DFT results

Q: What does r²SCAN give for Pa2Ac3N5S2 (I4/mmm)?
A: The electrons per atom (filled shells, Pa 5f) is 1.7, the band centre from the valence band top (filled shells, Pa 5f) is -2.01 eV, the electrons per atom (filled shells, N 2p) is 3.8, the band centre from the valence band top (filled shells, N 2p) is -2.47 eV, the electrons per atom (filled shells, S 3p) is 4.5 and the band centre from the valence band top (filled shells, S 3p) is -2.86 eV.